Relaxed structures from a DFT study of these cases:
- a 2-atom Re cluster on Mo(110)
- a single Re adatom on Mo(110)
- a 3-atom Re cluster on Mo(110)
- a 4-atom Re cluster on Mo(110)
- a 5-atom Re cluster on Mo(110)
- a 6-atom Re cluster on Mo(110)

They can include metastable forms and reference structures, such as a clean host or a free molecule. Learned potentials proposed many of the starting structures, and made any amorphous part.

A slab (Mo96Re6), relaxed in PBEsol with the first 48 atoms held:
102
Lattice="10.8412 -7.6659 0 7.2275 10.2212 0 0 0 25.0901" pbc="T T F"
Mo 7.227 -5.111 1.991
Mo 9.938 -5.111 1.991
Mo 3.614 -2.555 1.991
Mo 6.324 -2.555 1.991
Mo 9.034 -2.555 1.991
Mo 11.745 -2.555 1.991
Mo 0 0 1.991
Mo 2.71 0 1.991
Mo 5.42 0 1.991
Mo 8.13 0 1.991
Mo 10.841 0 1.991
Mo 13.552 0 1.991
Mo 1.807 2.555 1.991
Mo 4.517 2.555 1.991
Mo 7.227 2.555 1.991
Mo 9.937 2.555 1.991
Mo 12.649 2.555 1.991
Mo 15.359 2.555 1.991
Mo 3.614 5.111 1.991
Mo 6.324 5.111 1.991
Mo 9.035 5.111 1.991
Mo 11.745 5.111 1.991
Mo 5.42 7.666 1.991
Mo 8.13 7.666 1.991
Mo 9.034 -6.388 4.205
Mo 5.42 -3.833 4.205
Mo 8.13 -3.833 4.205
Mo 10.841 -3.833 4.205
Mo 1.807 -1.277 4.205
Mo 4.517 -1.277 4.205
Mo 7.227 -1.278 4.205
Mo 9.938 -1.278 4.205
Mo 12.649 -1.277 4.205
Mo 0.903 1.277 4.205
Mo 3.614 1.277 4.205
Mo 6.324 1.277 4.205
Mo 9.034 1.277 4.205
Mo 11.745 1.277 4.205
Mo 14.455 1.277 4.205
Mo 2.71 3.833 4.205
Mo 5.42 3.833 4.205
Mo 8.13 3.833 4.205
Mo 10.841 3.833 4.205
Mo 13.552 3.833 4.205
Mo 4.517 6.388 4.205
Mo 7.227 6.388 4.205
Mo 9.938 6.388 4.205
Mo 6.324 8.944 4.205
Mo 10.84 -7.662 6.427
Mo 6.305 -2.585 6.386
Mo 9.034 -2.556 6.44
Mo 11.745 -2.559 6.427
Mo 14.449 -2.552 6.418
Mo 2.71 0.001 6.44
Mo 5.44 0.029 6.386
Mo 8.149 0.024 6.389
Mo 10.85 0.009 6.421
Mo 13.553 -0.003 6.415
Mo 16.26 0.003 6.415
Mo 4.527 2.568 6.414
Mo 7.25 2.578 6.418
Mo 9.957 2.566 6.416
Mo 12.658 2.55 6.423
Mo 15.364 2.552 6.418
Mo 6.314 5.115 6.423
Mo 9.016 5.1 6.415
Mo 11.721 5.088 6.418
Mo 14.446 5.097 6.414
Mo 10.823 7.641 6.388
Mo 8.122 7.656 6.421
Mo 9.937 -5.111 6.45
Mo 1.809 2.556 6.45
Mo 4.503 -1.312 8.545
Mo 15.354 -1.27 8.54
Mo 7.24 -1.245 8.548
Mo 11.761 1.25 8.54
Mo 14.46 1.27 8.54
Mo 5.395 3.847 8.546
Mo 10.849 3.811 8.523
Mo 13.578 3.819 8.546
Mo 8.123 3.855 8.523
Mo 7.212 6.417 8.541
Mo 9.052 -6.381 8.568
Mo 10.834 -3.827 8.647
Mo 13.533 -3.84 8.567
Mo 10.011 -1.279 8.639
Mo 12.651 -1.293 8.555
Mo 0.909 1.274 8.646
Mo 9.059 1.286 8.609
Mo 17.163 1.294 8.555
Mo 6.334 1.362 8.611
Mo 12.639 6.305 8.611
Mo 9.912 6.381 8.61
Mo 8.962 8.948 8.639
Mo 8.107 -3.865 8.663
Mo 3.64 1.307 8.665
Re 3.668 -2.526 10.534
Re 8.804 -2.408 10.536
Re 2.932 -0.137 10.538
Re 8.075 -0.016 10.537
Re 6.192 -2.48 10.58
Re 5.557 -0.096 10.573

A slab (Mo96Re6), relaxed in RPBE with the first 48 atoms held:
102
Lattice="10.9981 -7.7769 0 7.3321 10.3691 0 0 0 25.4533" pbc="T T F"
Mo 7.332 -5.185 2.02
Mo 10.081 -5.185 2.02
Mo 3.667 -2.592 2.02
Mo 6.416 -2.592 2.02
Mo 9.165 -2.592 2.02
Mo 11.915 -2.592 2.02
Mo 0 0 2.02
Mo 2.749 0 2.02
Mo 5.499 0 2.02
Mo 8.248 0 2.02
Mo 10.998 0 2.02
Mo 13.748 0 2.02
Mo 1.833 2.592 2.02
Mo 4.583 2.592 2.02
Mo 7.332 2.592 2.02
Mo 10.081 2.592 2.02
Mo 12.832 2.592 2.02
Mo 15.581 2.592 2.02
Mo 3.667 5.185 2.02
Mo 6.416 5.185 2.02
Mo 9.165 5.185 2.02
Mo 11.915 5.185 2.02
Mo 5.499 7.777 2.02
Mo 8.248 7.777 2.02
Mo 9.165 -6.481 4.265
Mo 5.499 -3.889 4.265
Mo 8.248 -3.889 4.265
Mo 10.998 -3.889 4.265
Mo 1.833 -1.296 4.265
Mo 4.583 -1.296 4.265
Mo 7.332 -1.296 4.265
Mo 10.081 -1.296 4.265
Mo 12.832 -1.296 4.265
Mo 0.916 1.296 4.265
Mo 3.667 1.296 4.265
Mo 6.416 1.296 4.265
Mo 9.165 1.296 4.265
Mo 11.915 1.296 4.265
Mo 14.664 1.296 4.265
Mo 2.749 3.889 4.265
Mo 5.499 3.889 4.265
Mo 8.248 3.889 4.265
Mo 10.998 3.889 4.265
Mo 13.748 3.889 4.265
Mo 4.583 6.48 4.265
Mo 7.332 6.48 4.265
Mo 10.081 6.48 4.265
Mo 6.416 9.073 4.265
Mo 7.347 -5.182 6.52
Mo 10.089 -5.191 6.517
Mo 6.405 -2.602 6.504
Mo 9.157 -2.611 6.497
Mo 11.896 -2.607 6.492
Mo 0.005 -0.003 6.513
Mo 2.743 0 6.51
Mo 5.489 -0.006 6.5
Mo 8.239 -0.023 6.483
Mo 10.994 0.001 6.542
Mo 13.746 -0.002 6.539
Mo 16.486 0.001 6.535
Mo 1.843 2.588 6.52
Mo 4.592 2.586 6.529
Mo 10.094 2.62 6.463
Mo 12.867 2.62 6.487
Mo 15.601 2.597 6.495
Mo 6.41 5.181 6.537
Mo 9.162 5.206 6.503
Mo 11.921 5.21 6.492
Mo 8.233 7.778 6.515
Mo 10.981 7.787 6.518
Mo 14.655 -2.602 6.558
Mo 7.344 2.585 6.551
Mo 5.486 -3.873 8.63
Mo 11.01 -3.898 8.648
Mo 13.788 3.912 8.647
Mo 11.036 3.974 8.648
Mo 8.274 -3.896 8.665
Mo 7.285 -1.362 8.665
Mo 4.548 -1.277 8.661
Mo 0.923 1.29 8.659
Mo 3.654 1.29 8.68
Mo 17.393 1.279 8.676
Mo 12.002 1.453 8.701
Mo 16.509 3.849 8.654
Mo 2.779 3.876 8.68
Mo 7.289 6.484 8.694
Mo 10.047 6.498 8.672
Mo 9.152 9.069 8.666
Mo 10.068 -1.393 8.754
Mo 12.803 -1.307 8.838
Mo 6.352 1.232 8.768
Mo 9.202 1.301 8.763
Mo 14.641 1.277 8.78
Mo 5.567 3.827 8.802
Mo 8.249 3.977 8.773
Mo 4.577 6.426 8.753
Re 8.29 -0.186 10.668
Re 13.539 0.025 10.66
Re 10.938 0.302 10.741
Re 10.21 2.762 10.713
Re 7.75 2.297 10.757
Re 9.334 1.189 12.447

A slab (Mo96Re6), relaxed in PBEsol with the first 48 atoms held:
102
Lattice="10.8412 -7.6659 0 7.2275 10.2212 0 0 0 25.0901" pbc="T T F"
Mo 7.227 -5.111 1.991
Mo 9.938 -5.111 1.991
Mo 3.614 -2.555 1.991
Mo 6.324 -2.555 1.991
Mo 9.034 -2.555 1.991
Mo 11.745 -2.555 1.991
Mo 0 0 1.991
Mo 2.71 0 1.991
Mo 5.42 0 1.991
Mo 8.13 0 1.991
Mo 10.841 0 1.991
Mo 13.552 0 1.991
Mo 1.807 2.555 1.991
Mo 4.517 2.555 1.991
Mo 7.227 2.555 1.991
Mo 9.937 2.555 1.991
Mo 12.649 2.555 1.991
Mo 15.359 2.555 1.991
Mo 3.614 5.111 1.991
Mo 6.324 5.111 1.991
Mo 9.035 5.111 1.991
Mo 11.745 5.111 1.991
Mo 5.42 7.666 1.991
Mo 8.13 7.666 1.991
Mo 9.034 -6.388 4.205
Mo 5.42 -3.833 4.205
Mo 8.13 -3.833 4.205
Mo 10.841 -3.833 4.205
Mo 1.807 -1.277 4.205
Mo 4.517 -1.277 4.205
Mo 7.227 -1.278 4.205
Mo 9.938 -1.278 4.205
Mo 12.649 -1.277 4.205
Mo 0.903 1.277 4.205
Mo 3.614 1.277 4.205
Mo 6.324 1.277 4.205
Mo 9.034 1.277 4.205
Mo 11.745 1.277 4.205
Mo 14.455 1.277 4.205
Mo 2.71 3.833 4.205
Mo 5.42 3.833 4.205
Mo 8.13 3.833 4.205
Mo 10.841 3.833 4.205
Mo 13.552 3.833 4.205
Mo 4.517 6.388 4.205
Mo 7.227 6.388 4.205
Mo 9.938 6.388 4.205
Mo 6.324 8.944 4.205
Mo 7.242 -5.108 6.423
Mo 9.946 -5.118 6.421
Mo 6.316 -2.563 6.41
Mo 9.03 -2.574 6.402
Mo 11.73 -2.568 6.399
Mo 0.005 -0.004 6.417
Mo 2.704 0.001 6.413
Mo 5.41 -0.003 6.405
Mo 8.123 -0.022 6.389
Mo 10.838 0.001 6.447
Mo 13.551 -0.004 6.441
Mo 16.251 -0.001 6.436
Mo 1.817 2.552 6.423
Mo 4.525 2.552 6.432
Mo 9.95 2.582 6.369
Mo 12.682 2.581 6.391
Mo 15.377 2.557 6.402
Mo 6.316 5.107 6.44
Mo 9.028 5.13 6.408
Mo 11.75 5.134 6.4
Mo 8.115 7.666 6.419
Mo 10.824 7.676 6.422
Mo 7.239 2.549 6.455
Mo 3.606 5.101 6.458
Mo 5.409 -3.817 8.513
Mo 8.157 -3.844 8.545
Mo 10.855 -3.85 8.528
Mo 4.48 -1.26 8.54
Mo 7.175 -1.347 8.54
Mo 0.909 1.272 8.539
Mo 16.275 3.797 8.533
Mo 10.882 3.924 8.523
Mo 13.593 3.859 8.528
Mo 9.022 8.941 8.544
Mo 9.919 -1.383 8.626
Mo 6.256 1.21 8.637
Mo 3.597 1.272 8.558
Mo 9.071 1.282 8.627
Mo 14.444 1.265 8.647
Mo 17.149 1.26 8.555
Mo 11.839 1.435 8.57
Mo 2.741 3.818 8.56
Mo 8.133 3.927 8.642
Mo 4.506 6.337 8.632
Mo 7.186 6.397 8.573
Mo 9.903 6.409 8.551
Mo 12.617 -1.294 8.697
Mo 5.484 3.775 8.674
Re 8.166 -0.191 10.513
Re 13.352 0.029 10.494
Re 10.777 0.29 10.574
Re 7.631 2.268 10.589
Re 10.069 2.727 10.553
Re 9.194 1.179 12.259
